formula & system & method & shortest Li–O bond length at the defect [Å] & net integrated spin magnetization [μ_B] \\
\hline
beta-gallium oxide & point defect Li_i, charge state +1, Cs symmetry & r2SCAN & 1.740 & 0 \\